Simulation summary

We ran r²SCAN on Re2Ag6O8TeSe [P21] and found that its crystal density is 6.21 g/cc, its energy relative to competing phases is 51 meV per atom and its cohesive energy (E_coh) is 4.23 eV atom⁻¹.
When Au4CuCs(131) surface [Cmmm] is calculated with r²SCAN (remark: perhaps lowered by a distortion), the surface energy per unit area is 0.54 J/m2.
We ran r2SCAN+rVV10 on B3AsP2(021) surface [Cc] and found that its surface energy per unit area is 2.12 J/m2.
We ran r2SCAN+rVV10 on KSn6Ge24MoTe32(10-14) surface [R3m] (remark: perhaps lowered by a distortion) and found that its surface energy per unit area is 0.33 J/m2.
We ran r2SCAN+rVV10 on Al2CuPN4(213) surface [I-42m] (remark: may be polar) and found that its surface energy per unit area is 2.75 J/m2.
We ran r2SCAN+rVV10 on Nd12CsTe14 [Pmm2] and found that its atomic volume is 35.5 A^3/atom.
We ran HSE06 on TbS2 [P21/c] and found that its crystal density is 6.11 g/cc and its energy relative to competing phases is 13 meV per atom.
When P incorporated on the S sublattice in LaTlS2 [R-3m] is calculated with the study of a defect (r2SCAN+rVV10, against HSE06's band edges), the defect formation energy for a midgap Fermi level, minimized over the allowed atomic chemical potentials is 0.81 eV.
We ran r²SCAN on Y2O [P-3m1] (non-spin-polarized) and found that its ΔEf is -2.06 eV atom⁻¹.
When PtNi3Mg2(110) surface [Cmcm] is calculated with r²SCAN, the surface energy per unit area is 1.61 J/m2.
When Be13C5N2 [C2] is calculated with r2SCANh, the ΔEf is -0.50 eV atom⁻¹.
When interstitial Cu in VNbO5 [Pnma] is calculated with r²SCAN, the excess volume of the cell with one added Cu atom over the pristine cell is 1.4 Å^3 and the change in the cell's net magnetic moment due to a single copper interstitial is 0.00 μ_B.